Crystal	System	Method	Remark	Result
a free-standing (211) film of 5 cation layers cut from antipolar orthorhombic (Pbca) HfO2	indexed on a 10.0 × 5.2 × 5.0 Å cell, at -1.5% biaxial strain, bare	r2SCAN on r2SCAN+rVV10 geometries	not checked against measurements	surface energy per unit area (mean of both faces, relative to the equally strained crystal) 1.3 J/m²; energy relative to the unstrained bulk monoclinic (P21/c) phase 421.4 meV per cation; energy of the bulk counterpart under the same strain above the strain-free bulk P21/c phase 72.1 meV per cation; absolute electrostatic potential energy difference between the vacuum regions on either side of the slab 0.00 eV
vacuum-separated Hf₀.₅Zr₀.₅O₂ (010) slab containing 6 cation layers and constructed from the monoclinic structure (space group P21/c)	2 NH₃ adsorbed on each side of the slab per 27 Å² cell, alternating Hf and Zr cation planes	one-shot HSE06 on r2SCAN+rVV10 orbitals and geometries	not checked against measurements	surface energy per unit area (mean of both faces, relative to the crystal and free NH3 at 0 K) 0.8 J/m²; excess energy over the bulk monoclinic (P21/c) polymorph and free NH₃ molecules at 0 K 217.1 meV per cation; average adsorption energy E_ads per NH₃ molecule, referenced to the clean slab (negative if favourable) -0.472 eV